Computed values

PBE+D3(BJ) predicts that a freestanding sheet of ordered InSe0.5S0.5 (bilayer, 0° twist, Se atop S) (remark: doubtful) has an EA of 4.85 eV.

vdW-DF-C09 gives CoNiGeSi (space group Pm) (remark: doubtful: it includes the strain energy of another functional's geometry) a heat of formation of -0.42 eV atom⁻¹.

PBEsol predicts that Zr4CN3 (space group C2/m) has a V/N of 12.0 Å³/atom.

PBE gives Cu2CoSn (space group Cmcm) a DOS near EF (about ±0.4 eV) of 0.720 states/eV per atom and a spin polarisation near the Fermi level of -15.85 %.